Computed values

WTaSe3Te (space group P3m1), -2.4% uniaxial strain along [11-20] | PBE+D3(BJ) | density of states within about 0.2 eV of the Fermi level: 0.687 states/eV per atom | energy relative to the unstrained cell: 3.955 meV/atom | uniaxial stress, positive in tension: -1.663 GPa